First-principles data

formula	symmetry	method	result
orthorhombic B2Ni5Y	Immm	r2SCAN meta-GGA	unit-cell edge length a 3.450 Å; cell length b 6.104 Å; c lattice constant 8.371 Å
MgZrNi2	Fm-3m	DFT (PBEsol)	average DOS within approximately ±0.2 eV of the Fermi level 0.707 states/eV per atom; ⟨vF⟩ 4.601 10⁵ m/s